DFT results

When C<sub>14</sub>H<sub>10</sub>N<sub>4</sub> (P-1, triclinic) is calculated with r2SCAN+D3(BJ), the formation energy is 0.1 eV per atom.